Calculations on ZnCuNiMg [F$\bar{4}$3m, no. 216] with PBEsol yield a formation energy per atom of -0.13 eV/atom.
Calculations on ZnMg$_{3}$O$_{4}$ [I4/mmm, no. 139] with MACE-MPA-0 (machine-learned potential) yield a formation energy per atom of -2.49 eV/atom.